Crystal	System	Theory	Remark	Result
CNH<sub>2</sub>* → CNH* + H* on the Si-terminated CoSi<sub>2</sub>(111) surface	-	optB88-vdW//rev-vdW-DF2	not checked against measurements	reaction energy (each species adsorbed separately) 0.17 eV
H-terminated Si<sub>0.5</sub>Ge<sub>0.5</sub>(100)-(2×1) surface with one H per dimer atom	etch step (*Si)2(*SiH)GeH + H2O2(g) → (*Si)2GeH(OH) + *SiH(OH) (H2O2 breaking the Ge-Si dimer bond), initial Ge site coordination: 1 H at 1.54 Å + 3 Si at 2.40/2.41/2.44 Å, A<sub>cell</sub> = 1.22 nm²	HSE06-D3(BJ)//r2SCAN+rVV10	not checked against measurements; one random arrangement of the alloy	reaction energy (from the separated reactants to the product) -4.52 eV